Computed values

monoclinic Mn2Ni3Ga(100) in C2/m (slab: large) was studied in r2SCAN, where its carbon adsorption energy calculated with the r²SCAN functional equals 1.90 eV, its oxygen adsorption energy calculated with the r²SCAN functional equals -0.47 eV and its r²SCAN adsorption energy difference ΔE_C* − ΔE_O* equals 2.37 eV.
The (0001) surface of Co31Pt9Cu6Ge2 in P3m1 (slab: large) was studied in r2SCAN, where its carbon adsorption energy calculated with the r²SCAN functional equals 4.49 eV, its *CH3 adsorption energy ΔE from r2SCAN equals 0.74 eV and its ΔE(C*) − ΔE(CH3*) computed with r2SCAN equals 3.75 eV.
tetragonal Cu2AuBeZn(110) in I4mm (slab: large) was studied in r2SCAN, where its carbon adsorption energy calculated with the r²SCAN functional equals 2.52 eV.
Within r2SCAN, tetragonal MoSi2(110) (slab: large) is found to have a carbon adsorption energy calculated with the r²SCAN functional of 1.85 eV, an oxygen adsorption energy calculated with the r²SCAN functional of -0.88 eV and a r²SCAN adsorption energy difference ΔE_C* − ΔE_O* of 2.73 eV.
Within r2SCAN, the (112) surface of TiFePt2 in I4/mmm (slab: large) is found to have a carbon adsorption energy calculated with the r²SCAN functional of 2.51 eV, an oxygen adsorption energy calculated with the r²SCAN functional of -1.21 eV and a r²SCAN adsorption energy difference ΔE_C* − ΔE_O* of 3.72 eV.
tetragonal Ir2Be2Zn(110) in I4/mmm was studied in r2SCAN, where its carbon adsorption energy calculated with the r²SCAN functional equals 1.73 eV.
Within r2SCAN, monoclinic Pt2SnTe3(001) in C2/m (slab: large) is found to have a carbon adsorption energy calculated with the r²SCAN functional of 4.28 eV, a *CH3 adsorption energy ΔE from r2SCAN of 0.39 eV and a ΔE(C*) − ΔE(CH3*) computed with r2SCAN of 3.89 eV.
tetragonal Mn3B(110) in P4_2/n (slab: large) was studied in r2SCAN, where its carbon adsorption energy calculated with the r²SCAN functional equals 1.75 eV, its oxygen adsorption energy calculated with the r²SCAN functional equals -0.98 eV and its r²SCAN adsorption energy difference ΔE_C* − ΔE_O* equals 2.72 eV.
Within r2SCAN, tetragonal HfRu8Si7 in P4/mmm (remark: +2.25 eV on another face) is found to have a carbon adsorption energy calculated with the r²SCAN functional of 1.97 eV.
Within r2SCAN, tetragonal MoGe2(001) (slab: large) is found to have a carbon adsorption energy calculated with the r²SCAN functional of 2.39 eV, an oxygen adsorption energy calculated with the r²SCAN functional of 0.58 eV and a r²SCAN adsorption energy difference ΔE_C* − ΔE_O* of 1.81 eV.
face-centered cubic Ni(111) was studied in r2SCAN, where its carbon adsorption energy calculated with the r²SCAN functional equals 2.50 eV, its *CH3 adsorption energy ΔE from r2SCAN equals 0.44 eV and its ΔE(C*) − ΔE(CH3*) computed with r2SCAN equals 2.05 eV.
Within r2SCAN, orthorhombic MoGeSi(102) in Pnma (slab: large) is found to have a carbon adsorption energy calculated with the r²SCAN functional of 1.95 eV, an oxygen adsorption energy calculated with the r²SCAN functional of -1.10 eV and a r²SCAN adsorption energy difference ΔE_C* − ΔE_O* of 3.05 eV.
cubic TiRu4Si3(211) in Im-3m (slab: large) was studied in r2SCAN, where its carbon adsorption energy calculated with the r²SCAN functional equals 2.08 eV, its oxygen adsorption energy calculated with the r²SCAN functional equals -1.12 eV and its r²SCAN adsorption energy difference ΔE_C* − ΔE_O* equals 3.21 eV.
trigonal Pt2SbTe3(0001) in P-3m1 (slab: large) was studied in r2SCAN, where its carbon adsorption energy calculated with the r²SCAN functional equals 4.85 eV, its *CH3 adsorption energy ΔE from r2SCAN equals 0.55 eV and its ΔE(C*) − ΔE(CH3*) computed with r2SCAN equals 4.30 eV.
Within r2SCAN, tetragonal Mo2GaB2(201) in P4/mbm (slab: large) is found to have a carbon adsorption energy calculated with the r²SCAN functional of 2.06 eV, an oxygen adsorption energy calculated with the r²SCAN functional of -1.27 eV and a r²SCAN adsorption energy difference ΔE_C* − ΔE_O* of 3.33 eV.
trigonal BiPt2Te3(0001) in P-3m1 (slab: large) was studied in r2SCAN, where its carbon adsorption energy calculated with the r²SCAN functional equals 4.81 eV, its *CH3 adsorption energy ΔE from r2SCAN equals 0.97 eV and its ΔE(C*) − ΔE(CH3*) computed with r2SCAN equals 3.84 eV.
Within r2SCAN, tetragonal Co3Ga4(001) in I-4m2 (slab: large) is found to have a carbon adsorption energy calculated with the r²SCAN functional of 2.61 eV, an oxygen adsorption energy calculated with the r²SCAN functional of -0.60 eV and a r²SCAN adsorption energy difference ΔE_C* − ΔE_O* of 3.21 eV.
Within r2SCAN, MnP-type PdGe(011) is found to have a carbon adsorption energy calculated with the r²SCAN functional of 4.08 eV, a *CH3 adsorption energy ΔE from r2SCAN of 0.20 eV and a ΔE(C*) − ΔE(CH3*) computed with r2SCAN of 3.88 eV.
Within r2SCAN, antiperovskite Mn3NiN(100) (slab: large) is found to have a carbon adsorption energy calculated with the r²SCAN functional of 1.28 eV, an oxygen adsorption energy calculated with the r²SCAN functional of -1.20 eV and a r²SCAN adsorption energy difference ΔE_C* − ΔE_O* of 2.48 eV.
TiAl3-type TaPt3(112) (slab: large) was studied in r2SCAN, where its carbon adsorption energy calculated with the r²SCAN functional equals 2.58 eV, its oxygen adsorption energy calculated with the r²SCAN functional equals -0.91 eV and its r²SCAN adsorption energy difference ΔE_C* − ΔE_O* equals 3.49 eV.
Within r2SCAN, the (100) surface of CaNi4Zn8 in I4/mmm (slab: large) is found to have a carbon adsorption energy calculated with the r²SCAN functional of 2.81 eV, an oxygen adsorption energy calculated with the r²SCAN functional of -1.40 eV and a r²SCAN adsorption energy difference ΔE_C* − ΔE_O* of 4.21 eV.
monoclinic Ni4B3 was studied in r2SCAN (remark: +1.79 eV on another face), where its carbon adsorption energy calculated with the r²SCAN functional equals 2.32 eV.